Computed values

Task: estimate the r2SCAN+U result for monoclinic Fe2O4Y (space group C2/m).
Answer: formation energy -2.4 eV atom⁻¹

Task: estimate the r2SCAN meta-GGA result for tetragonal Cu2O5Sr2 (space group P4/mmm).
Answer: formation energy -1.7 eV atom⁻¹

Task: estimate the r2SCAN+U result for KNiRhF6 (space group F-43m).
Answer: formation energy -2.3 eV atom⁻¹

Q: What does r2SCAN meta-GGA give for monoclinic Cd3CsLiO4 (space group Pm)?
A: The formation energy is -1.3 eV atom⁻¹.

Task: estimate the DFT (PBE) result for ZrAl2Si (space group I4/mmm).
Answer: formation energy -0.5 eV atom⁻¹

Q: What does r2SCAN+U give for orthorhombic MnNiO4V (space group Imma)?
A: The formation energy is -2.0 eV atom⁻¹.

In the lab, ClLuO (phase not stated) shows a formation enthalpy of -990 kJ/mol (298 K).
Task: estimate the HSE06+D3 result for tetragonal ClLuO (space group P4/nmm) (nonmagnetic calculation).
Answer: formation energy -3.3 eV atom⁻¹

Q: What does DFT (PBEsol) give for KAl2H7 (space group P4/mmm)?
A: The formation energy is -0.1 eV atom⁻¹.

Q: What does r2SCAN meta-GGA give for Ti3Cd2C2 (space group R-3m)?
A: The formation energy is -0.7 eV atom⁻¹.

Task: estimate the r2SCAN meta-GGA result for tetragonal B11CRb2 (space group P4mm).
Answer: formation energy -0.1 eV atom⁻¹

Q: What does DFT (PBEsol) give for rhombohedral GaLa2Ru3 (space group R-3m)?
A: The formation energy is -0.3 eV atom⁻¹.

Q: What does r2SCAN meta-GGA give for GdBiF6 (space group Pmc21)?
A: The formation energy is -3.5 eV atom⁻¹.

Q: What does DFT (PBE) give for orthorhombic Rb2Te3Zr (space group Cmcm)?
A: The formation energy is -1.0 eV atom⁻¹.

Q: What does DFT (PBE) give for monoclinic NaSe2V (space group P2/c)?
A: The formation energy is -0.9 eV atom⁻¹.

Q: What does r2SCAN+rVV10 give for rhombohedral Ag3AuO2 (space group R-3m)?
A: The formation energy is 0.2 eV atom⁻¹.

Q: What does r2SCAN+rVV10 give for tetragonal CdCs2I4 (space group P4/nbm)?
A: The formation energy is -1.3 eV atom⁻¹.

Task: estimate the r2SCAN meta-GGA result for tetragonal Eu2O2Te (space group I4/mmm).
Answer: formation energy -2.7 eV atom⁻¹

Q: What does r2SCAN+D4 give for C2P8S8 (space group P-1)?
A: The formation energy is 0.0 eV atom⁻¹.

Q: What does r2SCAN meta-GGA give for tetragonal Ni4P2W (space group P4_2/mnm)?
A: The formation energy is -0.4 eV atom⁻¹.

Q: What does r2SCAN+U give for Pb2CoWO6 (space group C2/m)?
A: The formation energy is -1.7 eV atom⁻¹.

Q: What does r2SCAN+rVV10 give for rhombohedral CuS6ScTi2 (space group R-3)?
A: The formation energy is -1.5 eV atom⁻¹.

Task: estimate the DFT (PBE) result for tetragonal BiFO (space group P4mm).
Answer: formation energy -1.7 eV atom⁻¹

Q: What does r2SCAN+rVV10 give for trigonal Cs2F6Re (space group P-3m1)?
A: The formation energy is -2.8 eV atom⁻¹.

Task: estimate the r2SCAN+rVV10 result for W3Se2Br12 (space group C2/m).
Answer: formation energy -0.5 eV atom⁻¹